Calculated properties

compound	case	method	remark	isotropic 17O hyperfine parameter at the most spin-polarized atom in charge state +1 [MHz]
interstitial O near the interface of amorphous HfO2 on amorphous In2O3	5.0 Å into the amorphous In2O3 from interface 2, bonded to 2 In + 1 O at charge +2, bonded to 3 In at charge -2	hybrid DFT (HSE06)	one site in one model; the defect moves or rebonds away from this site; its depth differs with its charge; this method missed its lab check	-54.3